{"compound": "beta-cadmium indium selenide", "space_group": "#82", "method": "PBEsol", "volume [Å³/atom]": 28.2}